DFT results

crystal; system; functional; remark; result
(101)-oriented alpha-cristobalite SiO2 with 4.9 Q3 Si-OH surface sites per nm²; "band of the bend of OH bonded to Si (mixed with the motion of the slab's own bonds; Si-O stretch of OH bonded to Si; the lower in wavenumber of 2 such; 2 modes per cell) at the reacting site after the step O-HfCl3* + HCOOH → O-HfCl2(O2CH)* + HCl (earlier: HfCl4 binds at O-H and loses Cl as HCl), A_cell = 1.6 nm²"; DFT-PBEsol; "such values missed their lab check in r2SCAN+rVV10; another conformer than in r2SCAN+rVV10; the product may have lower forms; less sure, as it couples to atoms that were held"; intensity-weighted harmonic frequency ΣI_iω_i/ΣI_i 862 cm^-1
OH-terminated Si(111) (one OH per surface Si atom); band of the bend of OH bonded to Hf and Si (2 modes per cell) at the reacting site after the step O-H* + HfCl4 → O-HfCl3* + HCl, A_cell = 1.2 nm²; r2SCAN+rVV10; "an idealized termination; the product may have lower forms"; "intensity-weighted harmonic frequency ΣI_iω_i/ΣI_i 1045 cm^-1; harmonic vibrational frequency upon H-to-D isotopic substitution 782 cm^-1"
amorphous InGaZnO4 with 6.9 OH/nm²; band of the O-H stretch of OH bonded to Ga and In (one mode per cell) at the reacting site before the step O-H* + O-HfCl3* → (O)2HfCl2* + HCl (earlier: HfCl4 binds at O-H and loses Cl as HCl), A_cell = 1.2 nm²; rev-vdW-DF2; "such values missed their lab check in r2SCAN+rVV10; one small patch, and a learned potential made the glass"; ω_harm 3644 cm^-1
bare Mo(110) surface; band of the antisymmetric C-H stretch of CH2 bonded to C and three Mo (one mode per cell) at the reacting site before the step Et* + H* → C2H6 (earlier: C2H6 dissociates at a bond to H), A_cell = 1.1 nm²; rev-vdW-DF2; such values missed their lab check in r2SCAN+rVV10; ω_harm 2600 cm^-1
hydroxylated monoclinic HfO2(001), with 7.6 bridging OH per nm²; "band of the antisymmetric Hf-O stretch of O bonded to three Hf (the 2nd highest in wavenumber of 3 such; one mode per cell) at the reacting site before the step O-H* + (O)2HfCl2* → (O)3HfCl* + HCl (earlier: HfCl4 binds at O-H and loses Cl as HCl, then the grafted group loses Cl as HCl to another O-H; one surface proton had also moved), 1.1 nm² cell"; rev-vdW-DF2; such values missed their lab check in r2SCAN+rVV10; ω_harm 629 cm^-1
β-Si3N4(0001) with surface densities of 6.0 nm⁻² for NH2 and 6.0 nm⁻² for NH; band of the scissor of NH2 bonded to Si (2 modes per cell) at the reacting site after the step N-H* + RuCp2 → N-Ru(C5H5)* + CpH, A_cell = 1.5 nm²; r2SCAN+rVV10; "such values missed their lab check in r2SCAN+rVV10; the product may have lower forms"; "intensity-weighted harmonic frequency ΣI_iω_i/ΣI_i 1506 cm^-1; harmonic vibrational frequency upon H-to-D isotopic substitution 1133 cm^-1"
GaN(10-10) surface with each top-layer Ga capped by one NH2 and each top-layer N by one H; "band of the wag of NH2 bonded to Ga (mixed with the rock of NH2 bonded to Ga; the higher in wavenumber of 2 such; one mode per cell) at the reacting site after the step N-H* + HfCl4 → N-HfCl3* + HCl, A_cell = 1.0 nm²"; r2SCAN+rVV10; the product may have lower forms; "ω_harm 742 cm^-1; harmonic vibrational frequency upon H-to-D isotopic substitution 551 cm^-1"